Simulation summary

N/NiAl(110) with 8.7 N atoms nm⁻² adsorbed on the originally clean surface, 0.92 nm² cell | RPBE//r2SCAN+rVV10 (remark: a rebuilt layer, which a real surface needn't reach; r2SCAN+rVV10 missed its lab check on level shifts; r2SCAN+rVV10's magnetism here may be an artefact; this coverage is unstable against its neighbours, or a lower structure was missed) | WF 3.69 eV | work-function difference, modified minus unmodified surface -0.93 eV
cubic Ir [#225], freestanding 1.24-nm-diameter nanowire oriented along the [110] direction, 23 atoms per repeat | RPBE on rescaled r2SCAN geometries (remark: this method missed its lab check on elements' work functions) | Φ 5.12 eV
cubic Co [#225], freestanding 0.59-nm-diameter nanowire oriented along the [100] direction, 9 atoms per repeat | RPBE on rescaled PBEsol geometries (remark: this method missed its lab check on elements' work functions) | Φ 4.05 eV
an adlayer of CN on N/Ti-terminated TiN(100), 1.07 nm² cell | rev-vdW-DF2 | work function at a coverage of 11.2 per nm² 9.00 eV | mean atoms-in-molecules (Bader) net charge per adsorbate at 11.2 per square nanometre -0.48 e
tetragonal molybdenum silicide MoSi$_2$ [#139], freestanding (110) thin film (t = 1.13 nm), 5 atomic layers, with 5.6 O atoms/nm² adsorbed in an ordered layer on the top face | RPBE on rescaled r2SCAN geometries (remark: this method missed its lab check on elements' work functions) | (Φ$_{top}$ + Φ$_{bottom}$)/2 4.27 eV
Al [Fm-3m], free-standing 1.2 nm thick (100) film, 6 atomic layers | RPBE on rescaled r2SCAN geometries (remark: this method missed its lab check on elements' work functions) | Φ 4.18 eV
initially clean Pt(111) after adsorption of 1.2 H atoms per nm², 0.80 nm² cell | r2SCAN+rVV10 (remark: r2SCAN+rVV10's magnetism here may be an artefact; this method missed its lab check on level shifts) | WF 5.74 eV | work-function difference, modified minus unmodified surface -0.06 eV
initially clean Rh(111) after adsorption of 1.3 H atoms per nm², 0.75 nm² cell | r2SCAN+rVV10 (remark: its electronic state is in doubt; r2SCAN+rVV10's magnetism here may be an artefact; this method missed its lab check on level shifts) | WF 5.27 eV | work-function difference, modified minus unmodified surface 0.03 eV
initially clean NiSi(010) (Pnma setting, b the shortest axis) after adsorption of 14.2 F/nm², 1.13 nm² cell | r2SCAN+rVV10 (remark: a rebuilt layer, which a real surface needn't reach; the starting surface has a lower form) | WF 6.31 eV | work-function difference, modified minus unmodified surface 1.52 eV
one Li atom on a perfect, vacancy-free 1H-NbS$_2$ ML sheet (freestanding), where it lands, in a periodic sheet of 48 atoms | rev-vdW-DF2 | work function of the atom-bearing side 5.56 eV
Sc/Si-terminated ScSi(010) surface with a layer of adsorbed OH (lattice parameters c < a < b), 1.16 nm² cell | rev-vdW-DF2 (remark: the surface itself rearranges) | work function at a coverage of 12.0 per nm² 3.70 eV | mean atoms-in-molecules (Bader) net charge per adsorbate at 12.0 per square nanometre -0.69 e | work function at a coverage of 13.8 per nm² 3.91 eV | mean atoms-in-molecules (Bader) net charge per adsorbate at 13.8 per square nanometre -0.68 e
F-adatom-covered C49-TiSi$_2$(021) (Si-terminated, axes a < c < b), 1.36 nm² cell | rev-vdW-DF2 (remark: the surface itself rearranges; lies above a mixture of thinner and denser layers in rev-vdW-DF2; may be far too high, as forms that rebuild the surface were set aside) | work function at a coverage of 14.7 per nm² 6.51 eV | mean atoms-in-molecules (Bader) net charge per adsorbate at 14.7 per square nanometre -0.84 e
tetragonal intermetallic CuAl$_2$ [#140], freestanding (100) thin film (t = 0.5 nm), 5 atomic layers, both faces Al-terminated and cut 1.09 Å above the next Al layer | RPBE on rescaled r2SCAN geometries (remark: this method missed its lab check on elements' work functions) | Φ 4.51 eV
layer of C adatoms on the Si-terminated (111) surface of CoSi$_2$, 1.12 nm² cell | rev-vdW-DF2 (remark: the surface itself rearranges; lies above a mixture of thinner and denser layers in rev-vdW-DF2) | work function at a coverage of 3.6 per nm² 4.85 eV | mean atoms-in-molecules (Bader) net charge per adsorbate at 3.6 per square nanometre -1.82 e | work function at a coverage of 5.4 per nm² 4.61 eV | mean atoms-in-molecules (Bader) net charge per adsorbate at 5.4 per square nanometre -1.85 e | work function at a coverage of 8.1 per nm² 4.56 eV | mean atoms-in-molecules (Bader) net charge per adsorbate at 8.1 per square nanometre -1.88 e
bare Mo(100), 0.79 nm² cell | rev-vdW-DF2//r2SCAN+rVV10 (remark: r2SCAN+rVV10's magnetism here may be an artefact) | WF 4.36 eV
cubic intermetallic IrAl [#221], freestanding 1.21-nm-diameter nanowire oriented along the [110] direction, 36 atoms per repeat, as Al18Ir18 | r2SCAN meta-GGA (remark: this method missed its lab check on elements' work functions; magnetic here, unlike the bulk, perhaps spuriously) | Φ 4.54 eV